Calculated properties

ordered W₀.₅Mo₀.₅Se₂ (space group R3m), carriers: holes; HSE06; smallest eigenvalue of the HSE06 hole effective mass tensor 0.65 m_0; HSE06 hole effective mass along the heaviest direction 1.61 m_0; HSE06 density-of-states hole mass mdh 0.98 m_0; assured hole density-of-states effective mass (HSE06) 0.87 m_0; valence band complexity factor Nv*K* from HSE06 1.3; assured p-type complexity factor at the HSE06 level 1
Cd1 La2 O6 Sn1 (space group P2₁/c), carriers: holes; HSE06; smallest eigenvalue of the HSE06 hole effective mass tensor 0.75 m_0; HSE06 hole effective mass along the heaviest direction 4.68 m_0; HSE06 density-of-states hole mass mdh 1.56 m_0; assured hole density-of-states effective mass (HSE06) 1.52 m_0; valence band complexity factor Nv*K* from HSE06 1.3; assured p-type complexity factor at the HSE06 level 1.3